First-principles data

| Crystal | Space group | Functional | Result |
|---|---|---|---|
| Np3KCs2S8 | R3m | r2SCAN+rVV10 | magnetization 0.20 T |
| MoSr3NaO6 | C2/c | r2SCAN+U | magnetization 0.074 T |
| Ni3Sc | P63/mmc | DFT (r2SCAN) | magnetization 0.13 T; spin polarisation at the Fermi level -74 % |
| Fe4CaSr3O12 | Amm2 | r2SCAN+U | magnetization 0.83 T; spin polarisation at the Fermi level 100 % |
| Fe8Cr | I4/mmm | DFT (r2SCAN) | magnetization 1.95 T; spin polarisation at the Fermi level -11 % |
| ZnNiCoV | P4mm | DFT (r2SCAN) | magnetization 0.52 T; spin polarisation at the Fermi level 54 % |
| TcSr2BaO6 | Pc | DFT (r2SCAN) | magnetization 0.077 T; spin polarisation at the Fermi level 100 % |
| ZrTi4Co5 | P4/mmm | DFT (r2SCAN) | magnetization 0.39 T; spin polarisation at the Fermi level 64 % |
| VSc2O5 | Pna21 | r2SCAN+U | magnetization 0.13 T |
| TlHgV2Br8 | P1 | r2SCAN+U+rVV10 | magnetization 0.089 T |
| Ga2Sc6C | P4/mmm | DFT (r2SCAN) | magnetization 0.12 T; spin polarisation at the Fermi level 66 % |
| AlGa2Fe6 | C2/m | DFT (r2SCAN) | magnetization 1.57 T; spin polarisation at the Fermi level -12 % |